When the gas-phase reaction TeHMe → TeMe + H is calculated with a collision-limit estimate on ωB97M(2)//PBE0-D3(BJ) (remark: not checked against measurements; spin-orbit coupling is treated only roughly), the log10 of an upper bound on the high-pressure rate constant in s⁻¹ (200 °C) is -13.8, the log10 of an upper bound on the high-pressure rate constant in s⁻¹ (300 °C) is -8.6 and the log10 of an upper bound on the high-pressure rate constant in s⁻¹ (400 °C) is -5.0.
When dissociation of adsorbed SiHOC(CH3)(CHC(CH3)(O)) into adsorbed SiOC(CH3)(CHC(CH3)(O)) and an adsorbed H atom on the (110) surface of Mo is calculated with RPBE//rev-vdW-DF2 (remark: not checked against measurements), the reaction energy (each species adsorbed separately) is 0.01 eV.
We ran LAK on r2SCAN geometries on a Ga atom (bonded to 4 O; to 5 O without the defect; 2.76 Å from the defect) at interstitial H (charge +1; as a hydroxyl; nearest metals Ga at 2.4 Å, Ga at 2.4 Å, Ga at 2.7 Å, Ga at 2.8 Å and Ga at 3.2 Å) in amorphous In-Ga-Zn-O (In:Ga:Zn = 1:2:1) (remark: such values missed their lab check; a learned potential made the glass; includes a lasting rearrangement of the glass; the sign means little, as η is near 1) and found that its quadrupole coupling C_Q of ⁷¹Ga is 16.3 MHz.
When an isolated pair of neutral Rh and Tl atoms (lowest electronic state found, head-on collision, by centre-of-mass energy) is calculated with scalar-relativistic CCSD(T) (remark: not checked against measurements; lacks spin-orbit coupling, which matters here), the distance of closest approach (at 1 eV) is 2.009 Å, the distance of closest approach (at 3 eV) is 1.914 Å, the distance of closest approach (at 10 eV) is 1.741 Å, the distance of closest approach (at 30 eV) is 1.527 Å and the distance of closest approach (at 100 eV) is 1.255 Å.
We ran RPBE//r2SCAN+rVV10 on the reaction PH2* → PH* + H* (decomposition of an adsorbed fragment; the group's H moves to a surface Si atom that is two bonds from its site, and its P atom bonds to a surface Si atom that is two bonds from its site) at the two atoms of one dimer (Si-PH2 and Si-H) on otherwise clean Si(001)-2×1, strained by −1.5% in its plane (2.29 nm² cell) (remark: not checked against measurements; a bare dimer is flat rather than buckled in some state) and found that its reaction energy is -0.07 eV and its reaction energy (to the product, at the best site found) is -0.53 eV.
We ran DFT-r2SCAN on a substitutional S dopant (SGe) in diamond-cubic germanium (space group Fd-3m, #227) (at the measured lattice, charge 0, atom: Ge with 1 S at 2.38 Å and 3 Ge at 2.45 to 2.47 Å, 2.4 Å from the defect) and found that its Bader charge of Ge (ground state) is 0.26 e and its change in the Bader charge of Ge (from the perfect crystal) is 0.26 e.
When dissociative ionization of gas-phase SiF3I by electron impact to give SiF3⁺ + I + 2e⁻ is calculated with r2SCAN-D4//ωB97X-D3(BJ) (remark: not checked against measurements), the thermochemical threshold energy at 0 K is 12.54 eV.
When scandium adatom on free-standing monolayer hexagonal BN is calculated with r2SCAN+rVV10 with spin–orbit coupling (remark: the conduction band edge is a weakly bound state; such values missed their lab check), the transition level below conduction band (+2/+1) is 6.54 eV and the transition level below conduction band (+1/0) is 3.18 eV.
When TS2 of the aqueous Si(NH2)F2-NHSiH3 + H2O reaction assisted by H3PO4 (Si–N cleavage, cluster model of SiN_x) (3 further explicit waters, etchant at 1 mol/L, associative path; at this point: Si-O forms) is calculated with ωB97M-V/SMD//B3LYP-D4, the Si-N Wiberg bond order (bond to the leaving group) is 0.72, the intrinsic atomic orbital charge on the central Si is 1.91 e, the intrinsic atomic orbital charge on the leaving N is -1.18 e and the Si-O Wiberg bond order (forming bond) is 0.07.
We ran HSE06 on r2SCAN+rVV10 geometries on zinc blende AlN doped with 8.33% Ga on the cation sites (0 GPa, Al44Ga4N48 quasirandom supercell, single configuration) (remark: this method missed its lab check) and found that its theoretical band gap (counting any defect levels) is 4.52 eV.
When B2 Ga1 Rh5 Sc2 (space group P4/mbm, #127) (structure optimized with r2SCAN) is calculated with HSE06 + Boltzmann transport with a constant mean free path (remark: not checked against measurements), the transverse orbital magnetoresistance Δρ/ρ (averaged over three axes, with field times mean free path at 100 T nm) is 2.4 %, the transverse orbital magnetoresistance Δρ/ρ (averaged over three axes, with field times mean free path at 1000 T nm) is 67 %, the longitudinal orbital magnetoresistance Δρ/ρ (averaged over three axes, with field times mean free path at 100 T nm) is 1.5 % and the longitudinal orbital magnetoresistance Δρ/ρ (averaged over three axes, with field times mean free path at 1000 T nm) is 41 %.
We ran LAK ΔSCF on r2SCAN geometries on a W atom (bonded to 1 H at 2.02 Å, 1 O at 2.05 Å and 8 W at 2.62 to 3.43 Å; bonded to the added H; in the electrode's outer plane that the polarization points towards) at H on O's site (1.1 Å outside the electrode's outer plane that the polarization points towards) in a stack of W(001)/Hf0.5Zr0.5O2 (orthorhombic)/W(001) + 6.0 O/nm² (remark: atoms' shifts narrowly missed their lab check; one small model of the interface; the stack has a lower, rebuilt form; includes a wider rearrangement of the stack) and found that its core-level W 4f binding-energy shift (relative to the same atom without the defect) is -0.38 eV.
When the reaction OH* + CF3COOH → O2CCF3* + H2O on amorphous HfO2 surface with an OH density of 6.7 nm⁻² (1.19 nm² supercell) is calculated with rev-vdW-DF2//r2SCAN+rVV10 (remark: not checked against measurements; one patch of a glass that a learned potential made), the reaction energy (from the separated reactants to the adsorbed products) is -1.39 eV, the reaction energy (from the separated reactants to the separated products) is -0.78 eV and the desorption energy of the gaseous product is 0.61 eV.
We ran rev-vdW-DF2 on the reaction Ru(acac)2(CO)2* + O* → Ru(CH3C(O)CHC(CH2)O)(acac)(CO)2* + OH* on Ru(0001) (acac: acetylacetonate) (remark: this method missed its lab check) and found that its activation barrier from the separately adsorbed reactants is 1.19 eV.
We ran DFT-r2SCAN on tin impurity atoms dissolved in tungsten silicide (space group I4/mmm, #139) (rich conditions defined by equilibrium with the elemental solids or by vacancy formation energies falling to zero, other intermetallic or compound phases disregarded) (remark: not checked against measurements; may not be converged with the cell's size; a lower, disordered structure isn't counted; this route is in doubt) and found that its equilibrium activation energy of diffusion as an interstitial, from its most stable site (W-rich) is 9.34 eV and its equilibrium activation energy of diffusion as an interstitial, from its most stable site (Si-rich) is 8.87 eV.
We ran r2SCAN+rVV10 on butylphosphonic acid adsorbed on Ru(0001) surface covered by disordered RuO2 with 3.8 OH/nm² (Ru native-oxide model) (1.57 nm² supercell) (remark: not checked against measurements; a lower, reacted state exists; one patch of a glass that a learned potential made) and found that its molecular adsorption energy (negative if bound) is -2.25 eV.